Calculated properties

With DFT-PBE, we obtain for LuTaP2Cl2 in R-3m (at 6 GPa) a density of states within about 0.2 eV of the Fermi level of 0.494 states/eV per atom.
With DFT (LDA), we obtain for a sheet of MnC2N2S2 (remark: doubtful) a density of states within about 0.2 eV of the Fermi level of 0.190 states/eV per atom and a spin polarisation near the Fermi level of -97.79 %.
With DFT-PBE, we obtain for trigonal FeCuSbAs in P3m1 a density of states within about 0.2 eV of the Fermi level of 0.751 states/eV per atom and a mean Fermi velocity of 3.065 10⁵ m/s.
Calculations on ZnLiAl in P4mm with DFT-r2SCAN yield a density of states within about 0.2 eV of the Fermi level of 0.334 states/eV per atom and a mean Fermi velocity of 9.603 10⁵ m/s.